First-principles data

* a-In–Ga–Zn–O with cation ratio In:Ga:Zn = 2:1:2, O atom (bonded to 2 Ga and 2 Zn; 3.45 Å from the defect) at an O vacancy (charge 0; the missing O was bonded to 1 In, 1 Ga and 1 Zn; nearest metals Ga at 1.7 Å, Zn at 1.8 Å, Zn at 2.6 Å, In at 2.9 Å and Ga at 3.7 Å): r²SCAN (remark: not checked against measurements; a learned potential made the glass; with the core hole its sign may differ) initial-state ΔBE(O 1s) vs. the O mean in the defect-free film -0.01 eV, initial-state ΔBE(O 1s) vs. the same atom without the defect -0.17 eV
* amorphous In-Ga-Zn oxide (In:Ga:Zn = 5:1:6), O atom (bonded to 2 In and 3 Zn; 2.76 Å from the defect) at an O vacancy holding one H (charge -1; as H on metal; the missing O was bonded to 1 In and 2 Zn; nearest metals Zn at 1.9 Å, Zn at 2.0 Å, In at 2.4 Å, In at 2.7 Å and Zn at 2.8 Å): r²SCAN (remark: not checked against measurements; a learned potential made the glass; metals trap two of the electrons, and in HSE06 such forms are almost never as stable as charge +1; without the cell's charged background, about 0.2 eV higher per unit of positive charge; with the core hole its sign may differ) initial-state ΔBE(O 1s) vs. the O mean in the defect-free film 0.24 eV, initial-state ΔBE(O 1s) vs. the same atom without the defect 0.17 eV
* amorphous In-Ga-Zn oxide (In:Ga:Zn = 2:3:1), O atom (bonded to 1 In, 1 Ga and 1 Zn; to 1 In, 1 Ga and 2 Zn without the defect; 2.30 Å from the defect) at an O vacancy (charge +2; the missing O was bonded to 2 In and 1 Ga; nearest metals In at 2.1 Å, In at 2.4 Å, Ga at 2.8 Å, Ga at 3.1 Å and Zn at 3.3 Å): r²SCAN (remark: not checked against measurements; a learned potential made the glass; includes a lasting rearrangement of the glass; without the cell's charged background, about 0.2 eV higher per unit of positive charge; with the core hole its sign may differ) initial-state ΔBE(O 1s) vs. the O mean in the defect-free film 0.11 eV, initial-state ΔBE(O 1s) vs. the same atom without the defect -0.50 eV
* non-crystalline In-Ga oxide of metal composition In:Ga = 3:1, O atom (bonded to 4 In; 3.38 Å from the defect) at an O vacancy holding one H (charge +1; as H on metal; the missing O was bonded to 3 In and 1 Ga; nearest metals Ga at 1.8 Å, In at 2.2 Å, In at 2.3 Å, In at 2.8 Å and Ga at 3.4 Å): r²SCAN (remark: not checked against measurements; a learned potential made the glass; without the cell's charged background, about 0.2 eV higher per unit of positive charge; with the core hole its sign may differ) initial-state ΔBE(O 1s) vs. the O mean in the defect-free film 0.19 eV, initial-state ΔBE(O 1s) vs. the same atom without the defect 0.03 eV
* non-crystalline Ga-Zn oxide of metal composition Ga:Zn = 5:1, O atom (bonded to 2 Ga and 1 Zn; 3.10 Å from the defect) at an O vacancy with one H 3.9 Å away (charge -1; as H on metal; the missing O was bonded to 2 Ga and 2 Zn; the metals nearest to the vacant site are Ga at 1.4 Å, Ga at 1.7 Å, Ga at 2.1 Å, Ga at 3.0 Å and Ga at 3.6 Å): r²SCAN (remark: not checked against measurements; a learned potential made the glass; metals trap two of the electrons; without the cell's charged background, about 0.2 eV higher per unit of positive charge; with the core hole its sign may differ) initial-state ΔBE(O 1s) vs. the O mean in the defect-free film 0.35 eV, initial-state ΔBE(O 1s) vs. the same atom without the defect -0.04 eV
* amorphous Ga2O3, O atom (bonded to 3 Ga; 2.65 Å from the defect) at an O vacancy with one H 2.6 Å away (charge -1; as H on metal; the missing O was bonded to 4 Ga; the metals nearest to the vacant site are Ga at 1.5 Å, Ga at 1.8 Å, Ga at 2.3 Å, Ga at 2.3 Å and Ga at 3.3 Å): r²SCAN (remark: not checked against measurements; a learned potential made the glass; metals trap two of the electrons; without the cell's charged background, about 0.2 eV higher per unit of positive charge; with the core hole its sign may differ) initial-state ΔBE(O 1s) vs. the O mean in the defect-free film -0.60 eV, initial-state ΔBE(O 1s) vs. the same atom without the defect -0.33 eV
* non-crystalline Ga-Zn oxide of metal composition Ga:Zn = 1:5, O atom (bonded to 1 Ga and 3 Zn; 3.36 Å from the defect) (the higher in shift of 2 such) at an O vacancy (charge +2; the missing O was bonded to 2 Ga and 1 Zn; nearest metals Ga at 1.9 Å, Zn at 2.2 Å, Zn at 3.3 Å, Zn at 3.5 Å and Zn at 3.5 Å): r²SCAN (remark: not checked against measurements; a learned potential made the glass; includes a lasting rearrangement of the glass; without the cell's charged background, about 0.2 eV higher per unit of positive charge; with the core hole its sign may differ) initial-state ΔBE(O 1s) vs. the O mean in the defect-free film 0.77 eV, initial-state ΔBE(O 1s) vs. the same atom without the defect -0.03 eV
* amorphous In-Ga-Zn oxide (In:Ga:Zn = 5:1:3), O atom (bonded to 1 In, 1 Ga and 2 Zn; 1.98 Å from the defect) at an O vacancy (charge +2; the missing O was bonded to 2 In and 2 Zn; nearest metals Zn at 1.8 Å, Zn at 2.0 Å, In at 2.4 Å, In at 2.4 Å and Ga at 3.1 Å): r²SCAN (remark: not checked against measurements; a learned potential made the glass; includes a lasting rearrangement of the glass; without the cell's charged background, about 0.2 eV higher per unit of positive charge; with the core hole its sign may differ) initial-state ΔBE(O 1s) vs. the O mean in the defect-free film 0.15 eV, initial-state ΔBE(O 1s) vs. the same atom without the defect -0.47 eV
* non-crystalline In-Ga oxide of metal composition In:Ga = 1:2, O atom (bonded to 2 In and 2 Ga; to 2 In and 1 Ga without the defect; 3.20 Å from the defect) at an O vacancy (charge 0; the missing O was bonded to 2 In and 1 Ga; nearest metals Ga at 1.6 Å, In at 1.7 Å, In at 2.7 Å, In at 2.9 Å and Ga at 3.4 Å): r²SCAN (remark: not checked against measurements; a learned potential made the glass; with the core hole its sign may differ) initial-state ΔBE(O 1s) vs. the O mean in the defect-free film 0.02 eV, initial-state ΔBE(O 1s) vs. the same atom without the defect 0.17 eV
* non-crystalline In-Zn oxide of metal composition In:Zn = 1:2, O atom (bonded to 2 In and 2 Zn; 3.20 Å from the defect) at interstitial H (charge -1; as a hydroxyl; nearest metals In at 2.4 Å, Zn at 2.5 Å, Zn at 2.5 Å, In at 2.6 Å and Zn at 3.4 Å): r²SCAN (remark: not checked against measurements; a learned potential made the glass; it may ionize in a larger cell; metals trap two of the electrons, and in HSE06 such forms are almost never as stable as charge +1; without the cell's charged background, about 0.2 eV higher per unit of positive charge; with the core hole its sign may differ) initial-state ΔBE(O 1s) vs. the O mean in the defect-free film -0.20 eV, initial-state ΔBE(O 1s) vs. the same atom without the defect -0.12 eV
* amorphous InGaZnO4, O atom (bonded to 1 Ga and 2 Zn; 3.28 Å from the defect) at interstitial H (charge +1; as a hydroxyl; nearest metals In at 2.5 Å, Zn at 2.5 Å, Zn at 2.5 Å, Ga at 2.8 Å and Zn at 3.1 Å): r²SCAN (remark: not checked against measurements; a learned potential made the glass; without the cell's charged background, about 0.2 eV higher per unit of positive charge; with the core hole its sign may differ) initial-state ΔBE(O 1s) vs. the O mean in the defect-free film 0.47 eV, initial-state ΔBE(O 1s) vs. the same atom without the defect 0.10 eV
* non-crystalline In-Zn oxide of metal composition In:Zn = 5:1, O atom (bonded to 4 In; 2.98 Å from the defect) at interstitial H (charge -1; as H on metal; nearest metals In at 1.8 Å, In at 2.1 Å, In at 2.8 Å, In at 3.1 Å and In at 3.2 Å): r²SCAN (remark: not checked against measurements; a learned potential made the glass; usually not the lowest form at this charge; without the cell's charged background, about 0.2 eV higher per unit of positive charge; with the core hole its sign may differ) initial-state ΔBE(O 1s) vs. the O mean in the defect-free film -0.16 eV, initial-state ΔBE(O 1s) vs. the same atom without the defect -0.06 eV